DFT results

[r2SCAN+rVV10//rev-vdW-DF2] surface reaction Ru(cyclo[CH2CHCHCHCHCH])(CO)3(ads) → Ru(CO)3(ads) + cyclo[CH2CHCHCHCHCH](ads) on RuAl(110) with Al/Ru termination (remark: the same calculation in rev-vdW-DF2 missed its lab check; a ligand is bound by another atom than usual; an earlier saddle may be higher; the slab's lower magnetic state isn't used): activation energy from the adsorbed reactant = 0.40 eV
[optB88-vdW//rev-vdW-DF2] H abstraction from H2O* forming OH* and H* on Rh(111) functionalized with 1.9 acac per nm², 1.57 nm² cell, acac: acetylacetonate (remark: the same calculation in rev-vdW-DF2 missed its lab check on clean surfaces' barriers): activation energy from the adsorbed reactant = 1.05 eV, reverse reaction barrier with respect to separately adsorbed products = 0.78 eV